* low-density a-InGaZnO4 model with ρ = 5.53 g·cm⁻³, Ga atom (bonded to 4 O; 3.17 Å from the defect) at interstitial H (charge -1; as H on metal; nearest metals In at 1.9 Å, In at 2.3 Å, Ga at 3.2 Å, In at 3.2 Å and In at 3.3 Å): HSE06 on r2SCAN geometries (remark: such values missed their lab check; a learned potential made the glass; usually not the lowest form at this charge; the sign means little, as η is near 1) NQCC C_Q for Ga-71 -21.3 MHz